Calculated properties

At the DFT (r2SCAN) level, Cm3CoAl3Ge2 (P-62m, #189) shows a mean atomic volume of 19.9 Å³ per atom. At the DFT (r2SCAN) level, yttrium tungsten zinc carbide (Y4W2Zn3C3) (C2/c, #15) shows a mean atomic volume of 17.3 Å³ per atom.